Relaxed structures from a DFT study of Si on Ga's site at the perfect screw dislocation in GaP (F-43m)

They can include metastable forms and reference structures, such as a clean host or a free molecule. Learned potentials proposed many of the starting structures, and made any amorphous part.

The defect in the dipole's cell (Ga287P288Si, charge +1), relaxed in r2SCAN:
576
Lattice="20.4179 -18.8984 1.9269 19.8643 18.8984 -1.9277 0 0 15.4207" pbc="T T T"
Ga 28.946 9.835 -0.94
P 13.309 8.985 -0.714
P 26.712 9.079 -0.714
Ga 13.305 6.626 -0.645
Ga 15.532 9.788 -0.572
Ga 24.45 13.032 -0.571
P 17.795 5.89 -0.482
P 24.476 5.954 -0.544
Ga 20.013 6.7 -0.468
P 20.005 9.06 -0.507
Ga 22.228 9.868 -0.546
P 15.531 12.149 -0.538
P 22.223 12.228 -0.486
Ga 17.751 12.958 -0.453
Ga 17.827 3.532 -0.341
P 17.731 15.317 -0.311
Ga 19.943 16.137 -0.283
Ga 39.157 0.386 0.024
P 19.872 18.491 -0.028
Ga 5.566 0.457 0.098
Ga 28.844 0.497 0.251
P 24.7 -3.518 0.377
Ga 13.577 -2.843 0.369
P 5.476 2.804 0.371
Ga 34.598 3.475 0.405
Ga 26.923 -2.715 0.468
P 32.37 2.629 0.562
Ga 7.701 3.553 0.609
Ga 11.35 -6.055 0.741
P 11.395 -3.737 0.662
P 7.701 5.924 0.713
P 29.221 -6.677 0.814
Ga 30.099 6.667 0.864
P 30.071 9.029 0.942
Ga 9.933 6.669 1.029
P 9.938 9.037 0.951
P 9.09 -6.706 1.073
Ga 31.439 -5.903 1.154
P 31.417 -3.503 1.246
P 27.824 5.92 1.178
Ga 12.177 9.784 1.166
Ga 25.586 9.881 1.242
P 12.239 2.678 1.295
Si 27.829 3.658 1.257
P 14.438 5.858 1.326
P 25.591 12.245 1.31
Ga 16.662 6.659 1.423
Ga 23.353 6.735 1.393
P 16.655 9.02 1.373
P 23.356 9.092 1.367
Ga 18.877 9.827 1.421
Ga 14.403 12.933 1.374
P 4.555 -3.503 1.521
Ga 33.665 -2.81 1.523
Ga 6.767 -2.665 1.453
P 10.304 -0.554 1.504
P 25.695 2.83 1.503
Ga 14.454 3.495 1.47
P 21.138 5.921 1.468
P 18.868 12.186 1.47
Ga 21.089 12.995 1.465
P 18.954 2.742 1.622
Ga 21.165 3.562 1.604
P 21.058 15.352 1.618
P 33.524 -0.457 1.828
Ga 12.442 0.354 1.846
Ga 25.613 0.409 1.832
P 16.825 -0.434 1.95
P 23.42 -0.362 1.911
Ga 2.2 0.419 1.927
Ga 19.029 0.389 1.899
Ga 35.773 0.359 1.928
P 6.687 -0.327 2.006
P 19.224 -16.157 2.202
Ga 21.441 -15.338 2.218
P 21.342 -3.54 2.203
Ga 16.887 -2.792 2.191
Ga 23.557 -2.721 2.243
P 19.15 -6.713 2.35
P 14.673 -3.608 2.315
P 35.725 2.707 2.291
Ga 4.362 3.584 2.311
P 21.417 -12.979 2.351
Ga 16.944 -12.247 2.393
Ga 23.64 -12.175 2.424
P 16.934 -9.884 2.445
Ga 19.161 -9.075 2.397
Ga 14.682 -5.967 2.443
Ga 21.372 -5.902 2.355
P 14.713 -13.056 2.487
P 23.637 -9.81 2.453
P 25.865 -6.641 2.512
P 28.126 -3.486 2.527
Ga 10.198 -2.802 2.499
Ga 25.862 -9.005 2.583
P 8.826 2.884 2.623
Ga 31.239 3.508 2.599
Ga 12.456 -9.118 2.652
P 12.457 -6.762 2.667
Ga 28.104 -5.866 2.687
P 31.229 5.87 2.728
Ga 28.876 0.55 2.842
Ga 8.745 0.562 2.897
Ga 28.95 9.85 2.921
P 11.079 5.87 3.023
P 32.598 -6.754 3.077
Ga 7.964 -5.864 3.06
P 28.938 2.915 3.074
Ga 11.079 3.498 3.121
P 13.297 9.019 3.144
P 26.716 9.08 3.132
P 7.988 -3.489 3.221
Ga 30.334 -2.798 3.243
Ga 13.306 6.651 3.213
Ga 26.694 6.722 3.168
P 24.473 5.953 3.318
P 20.003 9.052 3.347
Ga 15.527 9.8 3.284
Ga 22.225 9.861 3.311
P 15.52 12.163 3.317
Ga 24.448 13.023 3.277
P 34.811 -3.604 3.43
P 17.788 5.878 3.373
Ga 20.007 6.693 3.388
P 22.222 12.22 3.367
Ga 17.743 12.966 3.404
Ga 3.408 -2.726 3.506
P 15.592 2.703 3.456
P 22.305 2.777 3.54
Ga 17.813 3.517 3.514
Ga 24.513 3.604 3.451
P 17.715 15.327 3.547
Ga 37.026 -2.791 3.555
Ga 19.93 16.143 3.577
P 3.266 -0.381 3.837
P 20.153 -0.404 3.847
P 36.962 -0.434 3.796
P 26.831 -0.325 3.751
Ga 15.631 0.357 3.819
Ga 22.342 0.422 3.822
Ga 39.169 0.387 3.847
P 19.845 18.498 3.84
P 13.385 -0.46 3.919
Ga 5.447 0.425 3.92
Ga 32.585 0.355 3.9
P 22.564 -16.125 4.123
P 18.012 -3.579 4.13
Ga 20.223 -2.76 4.104
Ga 18.089 -15.379 4.159
P 24.696 -3.498 4.23
Ga 13.526 -2.81 4.222
P 30.442 -0.537 4.245
P 5.487 2.796 4.228
P 18.067 -13.018 4.301
Ga 20.293 -12.207 4.286
P 20.283 -9.844 4.327
P 22.501 -6.673 4.307
Ga 18.033 -5.939 4.272
Ga 26.91 -2.676 4.302
Ga 34.587 3.499 4.277
P 24.76 -12.956 4.358
Ga 15.819 -9.106 4.388
Ga 22.51 -9.038 4.364
P 15.812 -6.748 4.356
Ga 24.727 -5.866 4.396
P 32.358 2.681 4.446
Ga 13.603 -12.262 4.46
Ga 26.985 -12.17 4.529
P 13.593 -9.909 4.531
P 26.984 -9.81 4.534
P 11.28 -3.512 4.497
Ga 7.691 3.671 4.506
Ga 11.3 -5.907 4.59
P 7.684 6.001 4.581
P 29.228 -6.701 4.673
Ga 30.08 6.679 4.722
Ga 29.22 -9.063 4.754
P 9.941 9.048 4.809
P 30.082 9.04 4.792
P 9.081 -6.681 4.932
Ga 9.937 6.683 4.884
Ga 31.487 -6.05 5
P 27.846 5.935 5.046
P 31.531 -3.727 5.08
Ga 12.176 9.792 5.054
Ga 25.579 9.88 5.092
P 12.227 2.631 5.18
Ga 27.814 3.576 5.152
P 14.432 5.841 5.178
P 16.653 9.016 5.223
P 23.353 9.085 5.222
P 25.578 12.238 5.165
Ga 14.402 12.931 5.245
Ga 6.787 -2.701 5.281
Ga 14.447 3.471 5.333
P 21.134 5.92 5.323
Ga 16.657 6.652 5.277
Ga 23.349 6.728 5.259
Ga 18.877 9.825 5.274
P 18.872 12.187 5.319
Ga 21.095 12.999 5.317
P 4.562 -3.517 5.369
Ga 33.716 -2.841 5.377
P 25.609 2.803 5.381
Ga 8.717 0.52 5.515
P 18.955 2.742 5.469
Ga 21.169 3.563 5.453
P 21.069 15.359 5.465
P 33.778 -0.483 5.702
P 16.821 -0.44 5.745
Ga 19.016 0.387 5.722
Ga 25.699 0.453 5.657
P 6.579 -0.376 5.793
P 23.486 -0.367 5.764
Ga 2.191 0.419 5.814
Ga 35.932 0.364 5.788
Ga 12.354 0.318 5.915
Ga 16.879 -2.794 6.03
P 19.223 -16.158 6.051
Ga 21.44 -15.344 6.068
P 14.668 -3.612 6.138
P 21.347 -3.539 6.066
Ga 23.561 -2.719 6.107
P 35.747 2.706 6.138
P 21.417 -12.983 6.204
P 19.152 -6.71 6.21
Ga 21.375 -5.901 6.214
Ga 4.358 3.583 6.151
Ga 16.946 -12.239 6.252
Ga 23.641 -12.177 6.279
P 16.936 -9.877 6.305
P 23.632 -9.816 6.307
Ga 19.162 -9.072 6.256
Ga 14.683 -5.97 6.284
P 14.717 -13.04 6.356
Ga 25.861 -9.027 6.433
P 25.853 -6.662 6.361
P 28.088 -3.516 6.353
P 8.822 2.76 6.413
Ga 12.458 -9.111 6.474
P 12.454 -6.753 6.462
Ga 28.084 -5.883 6.53
P 30.426 -0.565 6.548
Ga 31.18 3.51 6.51
Ga 10.197 -2.896 6.567
P 31.209 5.875 6.587
Ga 28.946 9.841 6.775
Ga 7.945 -5.877 6.927
Ga 30.335 -2.893 6.888
P 10.291 -0.572 6.909
P 11.066 5.865 6.873
P 32.592 -6.745 6.991
P 28.961 2.767 7.037
Ga 11.041 3.498 6.95
Ga 26.695 6.751 6.985
P 13.308 8.986 6.996
P 26.706 9.1 6.986
P 7.949 -3.516 7.106
Ga 13.305 6.626 7.066
Ga 15.532 9.788 7.139
Ga 24.451 13.03 7.136
P 17.795 5.889 7.228
P 24.48 5.945 7.171
Ga 20.013 6.698 7.245
P 20.007 9.058 7.203
Ga 22.23 9.867 7.166
P 15.53 12.149 7.172
P 22.224 12.227 7.223
P 34.805 -3.608 7.318
P 15.618 2.71 7.316
Ga 24.488 3.588 7.314
Ga 17.751 12.958 7.257
Ga 37.018 -2.793 7.427
Ga 3.421 -2.718 7.355
P 22.279 2.775 7.404
Ga 17.828 3.532 7.367
P 17.73 15.317 7.399
Ga 19.943 16.137 7.427
Ga 32.491 0.32 7.543
Ga 22.327 0.418 7.646
P 3.347 -0.369 7.695
P 20.122 -0.402 7.69
P 26.717 -0.375 7.665
P 36.957 -0.439 7.713
Ga 15.792 0.367 7.669
Ga 39.155 0.386 7.735
P 19.871 18.491 7.682
P 13.642 -0.485 7.756
Ga 5.565 0.457 7.809
Ga 28.851 0.524 7.941
P 22.557 -16.123 7.981
Ga 18.098 -15.37 8.013
P 17.994 -3.574 7.983
Ga 20.207 -2.758 7.954
Ga 20.297 -12.206 8.14
Ga 18.023 -5.935 8.126
P 24.702 -3.517 8.089
Ga 13.578 -2.841 8.078
P 5.476 2.804 8.081
Ga 34.585 3.473 8.12
P 18.074 -13.013 8.155
P 24.761 -12.954 8.216
P 20.286 -9.846 8.181
Ga 15.808 -9.1 8.246
Ga 22.511 -9.041 8.22
P 15.799 -6.739 8.212
P 22.501 -6.68 8.164
Ga 26.925 -2.705 8.179
Ga 13.582 -12.248 8.32
Ga 24.726 -5.878 8.251
P 32.361 2.634 8.278
Ga 7.701 3.553 8.32
Ga 26.981 -12.15 8.413
P 13.574 -9.882 8.386
P 26.985 -9.793 8.402
P 11.396 -3.734 8.372
P 7.701 5.925 8.423
P 29.221 -6.677 8.525
Ga 11.352 -6.051 8.452
Ga 29.226 -9.049 8.613
Ga 30.08 6.692 8.577
Ga 9.933 6.669 8.74
P 9.938 9.037 8.662
P 30.085 9.052 8.653
P 9.091 -6.7 8.783
Ga 31.438 -5.904 8.865
P 27.828 6.002 8.882
Ga 12.176 9.785 8.877
P 31.417 -3.505 8.957
P 12.241 2.679 9.006
Ga 27.825 3.674 8.961
P 14.438 5.858 9.037
Ga 25.587 9.887 8.953
P 25.591 12.251 9.021
Ga 16.662 6.658 9.134
Ga 23.358 6.732 9.105
P 16.656 9.019 9.083
P 23.358 9.091 9.077
Ga 18.879 9.826 9.132
Ga 14.403 12.933 9.085
P 4.556 -3.504 9.23
Ga 33.664 -2.808 9.234
Ga 6.768 -2.664 9.162
P 10.305 -0.553 9.213
P 25.627 2.795 9.227
Ga 14.457 3.495 9.181
P 21.139 5.92 9.179
P 18.869 12.186 9.18
Ga 21.09 12.995 9.175
P 18.949 2.742 9.333
Ga 21.159 3.56 9.316
P 21.059 15.352 9.327
P 33.52 -0.456 9.539
Ga 25.581 0.422 9.538
P 23.404 -0.383 9.621
Ga 2.199 0.419 9.638
Ga 12.443 0.354 9.556
Ga 19.027 0.388 9.609
Ga 35.769 0.36 9.639
P 16.824 -0.433 9.66
P 6.687 -0.327 9.716
P 19.22 -16.156 9.911
Ga 21.438 -15.339 9.928
P 21.334 -3.549 9.913
Ga 16.887 -2.79 9.901
P 14.674 -3.604 10.025
Ga 23.546 -2.731 9.952
P 35.722 2.707 10.003
Ga 4.362 3.583 10.021
P 21.415 -12.979 10.061
Ga 16.939 -12.248 10.104
Ga 23.639 -12.175 10.135
Ga 19.158 -9.078 10.108
P 19.147 -6.717 10.06
Ga 21.368 -5.908 10.066
P 14.71 -13.057 10.198
P 16.932 -9.886 10.155
P 23.636 -9.811 10.163
P 25.864 -6.642 10.222
Ga 14.686 -5.962 10.153
P 28.126 -3.487 10.237
Ga 10.199 -2.8 10.209
Ga 25.861 -9.006 10.293
P 8.826 2.884 10.333
Ga 31.217 3.5 10.337
Ga 12.461 -9.104 10.362
P 12.463 -6.751 10.377
Ga 28.103 -5.866 10.397
P 31.223 5.868 10.432
Ga 8.745 0.563 10.607
Ga 28.878 0.563 10.561
Ga 28.951 9.859 10.628
P 11.079 5.87 10.733
P 32.597 -6.754 10.789
Ga 7.965 -5.861 10.77
Ga 11.079 3.498 10.831
P 7.989 -3.486 10.931
P 28.965 2.882 10.853
Ga 13.306 6.651 10.923
Ga 26.703 6.745 10.85
P 13.297 9.019 10.855
P 26.713 9.101 10.853
Ga 30.334 -2.804 10.956
P 24.482 5.951 11.025
Ga 15.528 9.799 10.993
Ga 22.228 9.862 11.02
P 15.52 12.162 11.027
Ga 24.45 13.021 10.991
P 34.811 -3.605 11.14
Ga 24.496 3.593 11.135
P 17.789 5.878 11.084
Ga 20.009 6.692 11.097
P 20.005 9.052 11.058
P 22.223 12.22 11.077
Ga 17.743 12.965 11.114
Ga 3.409 -2.728 11.217
P 15.594 2.703 11.168
Ga 17.816 3.517 11.229
Ga 37.026 -2.792 11.266
P 22.289 2.777 11.26
P 17.716 15.326 11.257
Ga 19.931 16.142 11.287
P 26.823 -0.33 11.448
P 3.267 -0.382 11.546
P 36.962 -0.434 11.506
Ga 15.632 0.357 11.53
Ga 22.337 0.421 11.527
P 13.386 -0.458 11.63
P 20.148 -0.406 11.558
Ga 5.447 0.425 11.63
Ga 32.578 0.352 11.613
Ga 39.17 0.387 11.558
P 19.846 18.497 11.55
P 22.564 -16.125 11.832
P 18.009 -3.581 11.841
Ga 20.22 -2.762 11.813
Ga 18.086 -15.38 11.87
P 24.692 -3.503 11.939
Ga 13.527 -2.808 11.933
P 5.487 2.795 11.938
P 18.066 -13.019 12.011
Ga 20.292 -12.208 11.997
P 20.282 -9.846 12.037
P 22.499 -6.675 12.017
Ga 18.032 -5.94 11.982
Ga 26.904 -2.671 12.005
P 30.438 -0.549 11.952
Ga 34.594 3.497 11.995
P 24.76 -12.956 12.068
Ga 15.818 -9.107 12.099
Ga 22.509 -9.039 12.075
P 15.812 -6.748 12.066
Ga 24.725 -5.869 12.106
Ga 13.595 -12.264 12.169
Ga 26.984 -12.17 12.239
P 13.593 -9.909 12.24
P 26.984 -9.811 12.244
P 11.281 -3.509 12.208
P 32.367 2.682 12.169
Ga 7.691 3.67 12.216
Ga 11.302 -5.902 12.301
P 7.684 6.001 12.292
P 29.228 -6.701 12.383
Ga 30.078 6.682 12.414
Ga 29.22 -9.063 12.464
P 9.941 9.047 12.52
P 30.082 9.042 12.499
P 9.082 -6.674 12.644
Ga 9.937 6.683 12.594
Ga 31.487 -6.051 12.714
P 27.845 5.936 12.742
P 31.531 -3.728 12.796
Ga 27.821 3.578 12.85
Ga 12.176 9.791 12.765
Ga 25.581 9.878 12.811
P 12.227 2.631 12.891
P 14.432 5.841 12.889
P 16.654 9.016 12.934
P 23.354 9.088 12.934
P 25.578 12.237 12.884
Ga 6.787 -2.701 12.992
Ga 14.447 3.471 13.044
P 21.137 5.921 13.035
Ga 16.657 6.652 12.987
Ga 23.351 6.731 12.952
Ga 18.878 9.825 12.983
P 18.872 12.187 13.03
Ga 14.403 12.929 12.955
Ga 21.095 12.999 13.027
P 4.563 -3.519 13.081
Ga 33.716 -2.845 13.087
P 25.614 2.802 13.073
Ga 8.717 0.52 13.225
P 18.958 2.743 13.188
Ga 21.172 3.563 13.17
P 21.069 15.359 13.175
P 33.781 -0.486 13.409
Ga 19.017 0.387 13.434
Ga 25.698 0.452 13.35
P 6.579 -0.376 13.504
P 16.822 -0.44 13.457
P 23.486 -0.368 13.47
Ga 2.192 0.419 13.524
Ga 35.934 0.363 13.498
Ga 12.354 0.318 13.625
Ga 16.88 -2.794 13.741
P 19.225 -16.158 13.761
Ga 21.441 -15.344 13.778
P 14.668 -3.612 13.849
P 21.346 -3.54 13.776
Ga 23.56 -2.719 13.813
P 35.758 2.705 13.85
P 21.418 -12.984 13.914
P 19.152 -6.71 13.921
Ga 21.375 -5.902 13.924
Ga 4.359 3.583 13.861
Ga 16.946 -12.239 13.962
Ga 23.641 -12.177 13.99
P 16.936 -9.878 14.016
P 23.632 -9.816 14.017
Ga 19.162 -9.072 13.966
Ga 14.683 -5.97 13.994
P 14.718 -13.04 14.063
Ga 25.861 -9.026 14.143
P 25.853 -6.662 14.071
P 28.086 -3.515 14.06
P 8.822 2.759 14.123
Ga 12.458 -9.111 14.181
P 12.454 -6.753 14.172
Ga 28.084 -5.882 14.24
Ga 31.196 3.526 14.228
Ga 10.197 -2.896 14.278
P 30.425 -0.553 14.256
P 31.208 5.881 14.287
Ga 7.945 -5.877 14.639
Ga 30.33 -2.889 14.6
P 10.291 -0.572 14.62
P 11.066 5.865 14.584
P 32.593 -6.747 14.703
Ga 11.04 3.498 14.66
Ga 26.695 6.727 14.674
P 7.949 -3.515 14.819
P 28.907 2.787 14.835
P 34.807 -3.61 15.028
P 15.617 2.709 15.028
Ga 24.511 3.604 14.992
Ga 37.019 -2.795 15.137
Ga 3.422 -2.718 15.066
P 22.304 2.779 15.123
Ga 32.497 0.31 15.251
P 3.348 -0.369 15.406
P 20.128 -0.399 15.402
P 26.713 -0.385 15.366
P 36.96 -0.44 15.423
Ga 15.792 0.366 15.38
Ga 22.336 0.421 15.354
P 13.642 -0.487 15.467
P 22.558 -16.123 15.691
Ga 18.107 -15.369 15.724
P 17.996 -3.573 15.694
Ga 20.21 -2.756 15.665
Ga 18.024 -5.934 15.837
P 18.076 -13.013 15.865
P 24.762 -12.954 15.926
Ga 20.299 -12.205 15.85
P 20.287 -9.845 15.892
Ga 22.511 -9.04 15.931
P 15.799 -6.739 15.923
P 22.501 -6.679 15.874
Ga 13.592 -12.248 16.026
Ga 15.809 -9.101 15.956
Ga 24.726 -5.879 15.962
Ga 26.982 -12.15 16.124
P 13.573 -9.884 16.095
P 26.985 -9.793 16.113
Ga 29.227 -9.049 16.323
